Calculated properties

## scandium trialuminide in Pm-3m, L1₂ structure, uniaxial-stress compression along [100]
r2SCAN results
Al-Sc bond length (most elongated or least shortened bond) under a compressive strain of 0%: 2.887 Å
Al-Sc bond length (most elongated or least shortened bond) under a compressive strain of 0.8%: 2.891 Å
Al-Sc bond length (most elongated or least shortened bond) under a compressive strain of 2%: 2.897 Å
Al-Sc bond length (most elongated or least shortened bond) under a compressive strain of 4%: 2.910 Å
Al-Sc bond length (most elongated or least shortened bond) under a compressive strain of 6%: 2.925 Å
Al-Sc bond length (most elongated or least shortened bond) under a compressive strain of 8%: 2.944 Å